First-principles data

crystal  space group  case  theory  remark  result
electron-attachment-induced cleavage of vapor-phase ZrH2 into neutral ZrH and the atomic hydrogen anion  -  -  r2SCAN-D4//ωB97X-D3(BJ)  not checked against measurements; a ground state's spin is unsure  reaction threshold energy from thermochemistry at 0 K 2.19 eV
Ca2AgSi3  Fmmm  crystal structure from r²SCAN, cell edges a, b, c in order of increasing length  r2SCAN + SOC  -  (ρ₀λ)_a, constant mean free path 46.7 ×10⁻¹⁶ Ω m²; ρλ along the b axis at constant λ 102 ×10⁻¹⁶ Ω m²; ρλ along the c axis at constant λ 72.7 ×10⁻¹⁶ Ω m²; resistivity-mean free path product ρλ in the constant-λ approximation (from the orientationally averaged conductivity) 66.8 ×10⁻¹⁶ Ω m²
amorphous In-Ga-Zn oxide (In:Ga:Zn = 2:2:1)  -  Ga atom (with a share of the trapped electrons; neighbours O at 1.92, 1.95 and 2.05 Å; nearest metal In at 2.72 Å; 3.22 Å from the defect) at interstitial H (charge -1; as a hydroxyl; nearest metals Zn at 2.6 Å, In at 2.7 Å, In at 2.8 Å, In at 3.0 Å and Ga at 3.2 Å)  r2SCAN  not checked against measurements; a learned potential made the glass; metals trap two of the electrons, and in HSE06 such forms are almost never as stable as charge +1; includes a lasting rearrangement of the glass; without the cell's charged background, about 0.2 eV higher per unit of positive charge; with the core hole its sign may differ  initial-state chemical shift of the Ga 1s binding energy from its mean in the defect-free film -0.02 eV; change in the atom's initial-state Ga 1s binding energy on introducing the defect -0.43 eV
wurtzite GaN containing 33.3 at.% yttrium relative to total cations  -  (0001) film, in-plane biaxial strain +3%, a single quasi-random Ga32Y16N48 configuration  r2SCAN+rVV10  -  cell volume divided by the number of cation sites 27.21 Å3; c/a lattice parameter ratio 1.466; average internal parameter u 0.4051; in-plane film stress, averaged over the two in-plane directions (tensile > 0) 6.8 GPa
4H-SiC(11-20) with an overlayer of SiO2  -  model's 2 C atoms bonded to three Si and one H in the 4H-SiC in a stack  PBEsol on HSE06 geometries  atoms' shifts narrowly missed their lab check; one small model of the interface  mean initial-state C 1s binding-energy shift (relative to the mean line inside the 4H-SiC) -0.32 eV; lowest initial-state C 1s binding-energy shift (relative to the mean line inside the 4H-SiC) -0.53 eV; highest initial-state C 1s binding-energy shift (relative to the mean line inside the 4H-SiC) -0.11 eV
reaction Ir(hfac)* → Ir(CF3C(O)CC(CF3)O)* + H* on Ir(111)  -  hfac: hexafluoroacetylacetonate  RPBE//rev-vdW-DF2  this method puts whole depositions too far uphill  surface reaction energy ΔE, each adsorbate in its own cell 1.36 eV
(0001)-oriented SiC (4H polytype) with one OH bonded to each uppermost silicon atom  -  band of the bend of OH bonded to Si (the lower in wavenumber of 2 such; 11 modes per cell), simulation cell of 1.0 nm²  r2SCAN+rVV10  an idealized termination  min. harmonic freq. in the band 988 cm-1; maximum harmonic wavenumber among the band's modes 1022 cm-1
the gas-phase reaction TeI2 + NH3 → TeI(NH2) + HI  -  -  ωB97M(2)//PBE0-D3(BJ)  not checked against measurements  enthalpy change of the reaction at 298 K 82.3 kJ/mol